First-principles data

According to HSE06 on r2SCAN+rVV10 geometries, polar orthorhombic (Pca21) ZrO2 with Mg on 6.25% of the cation sites and Ta on 12.5% of the cation sites (cell and ions relaxed to zero stress, single Zr26Ta4Mg2O64 SQS cell) (remark: not checked against measurements) has a calculated band-gap energy (counting any defect levels) of 5.01 eV.

According to HSE06 on r2SCAN+rVV10 geometries, Li-Ti co-doped wurtzite GaN with 4.17% Li and 8.33% Ti on the cation sites (fully relaxed, one Ga42Ti4Li2N48 SQS, lowest unconstrained polarization switching pathway found for 48 f.u.) has a calculated band-gap energy (at the transition state) of 2.98 eV.

At the HSE06 on r2SCAN+rVV10 geometries level, Mg/Si co-doped rocksalt Al0.75Sc0.25N with 8.33% Mg and 8.33% Si on the cation sites (cell and ions relaxed to zero stress, single Al28Sc12Si4Mg4N48 SQS cell) (remark: this method missed its lab check) shows a calculated band-gap energy (counting any defect levels) of 2.95 eV.

At the HSE06 hybrid DFT level, monoclinic (P21/c) Hf0.5Zr0.5O2 with Y on 12.5% of the cation sites and Mo on 6.25% of the cation sites (stress-free, one quasi-random Hf13Zr13Y4Mo2O64 cell) (remark: not checked against measurements) shows a calculated band-gap energy (counting any defect levels) of 3.19 eV.

According to optB86b-vdW, AbA BcB-stacked Janus bilayer MoSSe (S-Mo-Se/Se-Mo-S) (biaxial strain ε = +4%, site order: bottom to top, uppercase = anion) (remark: not checked against measurements) has a calculated band-gap energy of 0.67 eV.

At the HSE06 on r2SCAN+rVV10 geometries level, an α-In2Se3-type monolayer of In2Se2Te (Se-In-Se-In-Te from the bottom) (polar initial geometry, 4-coordinated metal lower and 6-coordinated metal upper, then relaxed) (remark: not checked against measurements; another form is lower than the polar one) shows a calculated band-gap energy of 0.42 eV.

According to DD-PBE0 on r2SCAN+rVV10 geometries, (Sr, Zr) co-substituted perovskite CaTiO3 (4 Sr on Ca sites and 4 Zr on Ti sites per 8 formula units) (one SQS supercell relaxed to zero stress, P1 symmetry) (remark: not checked against measurements) has a calculated band-gap energy of 4.51 eV.

According to HSE06 on r2SCAN+rVV10 geometries, Zn/O co-substituted wurtzite Al0.67Sc0.33N (2.08% of cation sites Zn, 2.08% of anion sites O) (cell and ions relaxed to zero stress, single Al31Sc16ZnN47O SQS cell) (remark: this method missed its lab check) has a calculated band-gap energy (counting any defect levels) of 4.45 eV.